Simulation summary

Q: What does optB88-vdW//r2SCAN+rVV10 give for the reaction MoCl5 → MoCl4* + Cl* at a full inhibitor layer of butanal (bound by butanal → C4H7O* + ½ H2; 3.8 per nm²) on Ru(0001) (clean surface) (1.57 nm² supercell) (remark: not checked against measurements; the inhibitors move aside, over an unknown barrier)?
A: The reaction energy before product desorption, relative to the separated reactants is -2.08 eV.

Task: estimate the r2SCAN + defect scattering theory result for a substitutional molybdenum impurity at the scandium site in scandium trialuminide [#221] (remark: not checked against measurements).
Answer: residual resistivity increase per at.% of defects, dilute limit 14.3 μΩ cm per at.%

Q: What does rev-vdW-DF2//r2SCAN+rVV10 give for benzaldehyde adsorbed on bare Mo(110) (1.12 nm² cell) (remark: this method missed its lab check on desorption)?
A: The non-dissociative adsorption energy (negative if bound) is -4.22 eV.

Q: What does r2SCAN+rVV10 give for C2H6 adsorbed on bare MgO(100) (coverage 0.71 per nm², intact)?
A: The total Bader charge summed over the adsorbate atoms, net of nuclear charge is -0.03 e and the shift in the local vacuum level above the surface upon adsorption is -0.05 eV.

Task: estimate the r²SCAN result for oxygen vacancy (V_O) in amorphous indium zinc oxide with In:Zn = 1:3 (structure 7, 153 atoms per cell, EF = EC, μ = ½E(O2)) (remark: a learned potential made the glass; not checked against measurements; the neutral vacancy may ionise in a larger cell).
Answer: defect formation energy at the lowest-energy site, q = 0 2.13 eV

Q: What does a collision-limit estimate on PBE0-D3(BJ) give for the gas-phase reaction Sn(OEt)4 → Sn(OEt)3 + OEt (remark: not checked against measurements)?
A: The log10(k∞,max/s⁻¹) at 200 °C is -10.6, the log10(k∞,max/s⁻¹) at 300 °C is -5.0 and the log10(k∞,max/s⁻¹) at 400 °C is -1.0.

Q: What does HSE06 ΔSCF on r2SCAN+rVV10 geometries give for a C atom (in a molecule with no bond to the surface; bonded to 2 O and C) of intact adsorbed acetic acid on β-Si3N4 (0001) facet functionalized with NH2 at 6.0/nm² and NH at 6.0/nm² (adsorbed at a surface density of 0.67 × 10¹⁴ per cm²) (remark: its lab check passed, but had no case like this; less sure, as electrons probably drifted into a level that the hole pulls down)?
A: The BE(C 1s) relative to E_vac of the surface prior to adsorption (single-line experimental calibration) is 293.12 eV.

Task: estimate the LAK on r2SCAN geometries result for InGaZnO4:Si (R3m) at a doping concentration of 7.7×10²⁰ cm⁻³ (6.25% of Ga replaced) (gallium and zinc occupying different crystal layers, neutral dopant superlattice, r2SCAN cell parameters of the undoped host, SOC excluded) (remark: not checked against measurements).
Answer: no. of mobile electrons per dopant atom 1

Q: What does PBEsol at r2SCAN's lattice give for the hydrogen interstitial in aluminum nitride (-1 charge state, C_3v configuration)?
A: The interatomic distance d_H–Al from the defect H, averaged over 3 adjacent Al atoms is 1.763 Å.

Q: What does B2GP-PLYP-D3(BJ)//ωB97X-D3(BJ) give for gas-phase dissociative attachment (e + Al(NH3) → NH3 + Al⁻) (remark: not checked against measurements; a structure keeps a stray imaginary mode)?
A: The thermochemical threshold at 0 K is 0.17 eV.

Task: estimate the CCSD(T)//ωB97X-D3(BJ) result for the gas-phase dissociative ionization e⁻ + Ga(acac) → Ga + acac⁺ (rearranged) + 2 e⁻ (acac: acetylacetonato) (remark: not checked against measurements).
Answer: thermochemical threshold at 0 K 12.70 eV

Task: estimate the HSE result for Sb on Se's site in GeAsSe [Pnna] (remark: not checked against measurements).
Answer: zero-phonon energy for hole capture at a centre of charge -1 1.43 eV, dFC (hole capture, initial charge state -1) 0.15 eV, mean phonon energy ħω for hole capture at q = -1 25 meV, lower-bound estimate of the Huang–Rhys parameter S for hole trapping in charge state -1 6.0, classical barrier height Eb for nonradiative h⁺ capture at q = -1 2.80 eV and emission maximum assuming radiative hole capture by a center of charge -1 1.28 eV

Task: estimate the RPBE ΔSCF on r2SCAN+rVV10 geometries result for a surface Co atom (bonded to 9 Co, and to Mo of the adsorbate; 0.2 Å below the adsorbate-free surface's top heavy atom) beside reacted MoCl5 (split into Cl4Mo (on Co) and Cl (on Co)) on bare Co(0001) (coverage 1.19 per nm²) (remark: its lab check passed, but had no case like this; other products may be lower; about the mean of a spin-split line).
Answer: Co 2p3/2 relative binding energy (substrate line set to zero) 0.24 eV

Q: What does r2SCAN-D4//ωB97X-D3(BJ) give for the gas-phase electron-impact dissociative ionization e + ZnCl(NiPr2) → ZnCl⁺ + NiPr2 + 2e (remark: not checked against measurements)?
A: The thermochemical threshold at 0 K is 11.97 eV.

Q: What does RPBE on rescaled rev-vdW-DF2 geometries give for substitutional S on one Al site 2.8 Å below the Al-terminated RuAl(100) surface (remark: the same calculation in rev-vdW-DF2 missed its lab check on pure metals)?
A: The S_Al defect formation energy with chemical potentials from gas-phase H2S minus H2 for S and the elemental solid for Al is 2.39 eV and the seg. energy (ref. like site at depth 5.8 Å, negative favors this site) is 0.38 eV.

Q: What does r²SCAN give for a Zn atom (bonded to 5 O; 3.82 Å from the defect) at an O vacancy (charge 0; the missing O was bonded to 2 Ga and 1 Zn; nearest metals Ga at 1.4 Å, Ga at 1.6 Å, Zn at 1.7 Å, Ga at 3.1 Å and Ga at 3.5 Å) in In-Ga-Zn oxide (amorphous, 1:1:4 metal atomic ratio) (remark: not checked against measurements; a learned potential made the glass; with the core hole its sign may differ)?
A: The initial-state Zn 1s core-level binding energy shift relative to the Zn average in the defect-free film is -0.47 eV and the Zn 1s binding energy shift without final-state effects, relative to the same atom in the absence of the defect is 0.11 eV.